PBE run on ordered Sn0.2Ge0.8S0.2Te0.8 (space group Cm) finished: smallest interatomic separation = 2.479 Å
PBE run on NaMnF4 (space group P21/c) finished: smallest interatomic separation = 1.853 Å
PBEsol run on M'-TaYO4 (space group P2/c) finished: smallest interatomic separation = 1.875 Å
PBEsol run on PbCdO2 (space group P21/m) finished: smallest interatomic separation = 2.169 Å
PBEsol run on beta-SbO2 finished: smallest interatomic separation = 1.987 Å
PBE run on ordered W0.5Mo0.5Si2 (space group P21/m) finished: smallest interatomic separation = 2.595 Å
PBE run on ordered Ga0.5Al0.5Sb (space group Cm) finished: smallest interatomic separation = 2.808 Å
LDA run on Ni2Pd3Co (space group C2/m) finished: smallest interatomic separation = 2.543 Å
PBE run on WNbSi4 (space group C2/m) finished: smallest interatomic separation = 2.645 Å
LDA run on Al5Cu (space group P2/m) finished: smallest interatomic separation = 2.620 Å
PBEsol run on ordered Ga0.6Al0.4As0.4Sb0.6 (space group Cm) finished: smallest interatomic separation = 2.456 Å
PBEsol run on zabuyelite (Li2CO3) finished: smallest interatomic separation = 1.281 Å
PBEsol run on SnAl2CdSb4 (space group Cm) finished: smallest interatomic separation = 2.647 Å
PBEsol run on VNbO4 (space group P21/c) finished: smallest interatomic separation = 1.971 Å
r2SCAN run on AlGaS3 (space group Cc), (010) surface plane, film thickness 6.4 Å (remark: doubtful) finished: smallest interatomic separation = 2.165 Å
PBEsol run on monoclinic ZrO2 finished: smallest interatomic separation = 2.044 Å
r2SCAN run on ordered In0.6Al0.4P0.4As0.6 (space group Cm) finished: smallest interatomic separation = 2.363 Å
PBE run on ZnPdMg4 (space group C2/m) finished: smallest interatomic separation = 2.753 Å
PBE run on Co2Ir (space group C2/c) finished: smallest interatomic separation = 2.562 Å
PBEsol run on Ru2Pt (space group C2/m) finished: smallest interatomic separation = 2.570 Å
r2SCAN run on NbTiGeSi3 (space group C2) finished: smallest interatomic separation = 2.539 Å
PBE run on SnGe2STe2 (space group Cm) finished: smallest interatomic separation = 2.513 Å
PBEsol run on AlNO4 (space group P21) finished: smallest interatomic separation = 1.352 Å
PBE run on Al5Co2Rh3 (space group C2/m) finished: smallest interatomic separation = 2.497 Å